Simulation summary

## uranium tetraaluminide (UAl4) (Imma)
r²SCAN results
U-projected spin moment magnitude from a calculation with spin-orbit coupling: 2.20 Bohr magnetons

## B2 uranium arsenide
r²SCAN results
U-projected spin moment magnitude from a calculation with spin-orbit coupling: 2.46 Bohr magnetons
As-projected spin moment magnitude from a calculation with spin-orbit coupling: 0.19 Bohr magnetons
net spin magnetic moment including spin–orbit interaction: 2.89 μB per formula unit

## GaCrTaO6 (P42nm)
r²SCAN results
Cr-projected spin moment magnitude from a calculation with spin-orbit coupling: 1.72 Bohr magnetons
net spin magnetic moment including spin–orbit interaction: 2.00 μB per formula unit

## MnVTe4 (P2/m)
r2SCAN+rVV10 results
Mn-projected spin moment magnitude from a calculation with spin-orbit coupling: 3.56 Bohr magnetons
V-projected spin moment magnitude from a calculation with spin-orbit coupling: 1.80 Bohr magnetons
Te-projected spin moment magnitude from a calculation with spin-orbit coupling: 0.16 Bohr magnetons
net spin magnetic moment including spin–orbit interaction: 4.68 μB per formula unit

## double perovskite Sr2MnReO6
r²SCAN results
Mn-projected spin moment magnitude from a calculation with spin-orbit coupling: 3.87 Bohr magnetons
Re-projected spin moment magnitude from a calculation with spin-orbit coupling: 0.38 Bohr magnetons
net spin magnetic moment including spin–orbit interaction: 3.69 μB per formula unit

## CoFeTe4 (P2/m)
r2SCAN+rVV10 results
Fe-projected spin moment magnitude from a calculation with spin-orbit coupling: 2.39 Bohr magnetons

## Cu2PtF6 (C2/c)
r2SCAN+rVV10 results
Cu-projected spin moment magnitude from a calculation with spin-orbit coupling: 0.62 Bohr magnetons
net spin magnetic moment including spin–orbit interaction: 0.00 μB per formula unit

## CuTa2(P2O7)3 (P21/c)
r²SCAN results
Cu-projected spin moment magnitude from a calculation with spin-orbit coupling: 0.78 Bohr magnetons
net spin magnetic moment including spin–orbit interaction: 1.00 μB per formula unit